| Compound | System | Functional | Remark | log10 of the defect diffusion coefficient in cm²/s at 200 °C, with the Fermi level at the CBM and trapping at charge -1 | log10 of the defect diffusion coefficient in cm²/s at 400 °C, with the Fermi level at the CBM and trapping at charge -1 |
|---|---|---|---|---|---|
| interstitial H in amorphous InGaZnO4 (cooled at 270 K/ps) | 168-atom sample no. 2 | r²SCAN + transition-state theory | a learned potential made the glass; the activation energy is too high, to judge by measurements | -17.1 | -12.4 |